Simulation summary

Al₂As₃Ga (space group P3m1) | PBE | a-axis length: 4.058 Å | lattice parameter c: 9.934 Å | mass per unit volume: 4.085 g/cm3 | average nearest-neighbour interatomic distance: 2.482 Å
Cd₂O₆ScV (space group P4/mmm) | PW91 (remark: doubtful: it includes the strain energy of another functional's geometry) | formation energy: -2.0 eV atom⁻¹
Ba₂NbO₆Sc (space group P4/mmm), -3% biaxial (001) strain at constant perpendicular cell length | optB88-vdW (remark: doubtful) | hole effective mass mh* harmonically averaged over directions: 1.636 mₑ
O₄TiV (space group Pmn2₁) | vdW-DF | magnetic moment: 0.2 Bohr magnetons per atom